DFT results

With HSE06, we obtain for PbSiGe<sub>2</sub> in Amm2 (+0.8% [100] uniaxial strain) an electronic density of states near the Fermi level (within about 0.2 eV) of 0.036 states/eV per atom.
Calculations on CuAl2-type FeGe<sub>2</sub> (+2% [100] uniaxial strain) with r2SCAN yield a net magnetization of 0.60 μB per atom.